With r2SCAN+rVV10, we obtain for the (110) face of Tl2Sn2S5 (C2/c, no. 15) a surface energy σ of 0.34 J/m2. Calculations on TlCu2Se2S (Cmc21, no. 36) with r2SCAN yield a volume per atom of 22.5 Å3/atom. Calculations on the (31-1) face of monoclinic iron germanide with r2SCAN yield an electron work function of 4.38 eV. Calculations on NiAsO3 (P21/c, no. 14) with r2SCAN+U yield an E_f of -1.25 eV atom⁻¹. Calculations on Ni5GaAs (P4/mmm, no. 123) with r2SCAN yield a density of 8.73 g/cm³, a formation energy with respect to competing phases of -18 meV atom⁻¹, a cohesive energy E_c of 4.42 eV atom⁻¹ and a density of states at the Fermi level of 0.15 per eV per atom. Calculations on Mg8Pd (I4/mmm, no. 139) with r2SCAN yield a shear modulus of 24 GPa and a tensile modulus of 61 GPa. Calculations on the (105) face of Li2Sr3Sc2O5S2 (I4/mmm, no. 139) with r2SCAN yield an ionisation energy of 4.00 eV. Calculations on Al5Si (Cmmm) with r2SCAN yield a bulk modulus B_0 of 92 GPa. Calculations on Ca3Al2O6 (I4/mmm) (ion: O, by: vacancy, directions: 1) with a learned potential (on structures that it relaxed and DFT didn't) yield an E_m(V_O) along the lowest-barrier path (MLIP) of 0.32 eV. With HSE06, we obtain for Ca3AlAs3 (Pnma, no. 62) a magnetic moment per atom of 0.00 μB/atom. Calculations on the (011) face of KBaPS4 (Pnma, no. 62) with r2SCAN yield an ionisation energy of 4.92 eV. Calculations on PtAg8 (I4/mmm, no. 139) with r2SCAN yield a volume per atom of 17.0 Å3/atom.